First-principles data

Within r²SCAN, Ag3 Cl1 S1 (R3, rhombohedral) is found to have a formation enthalpy of -0.32 eV/atom.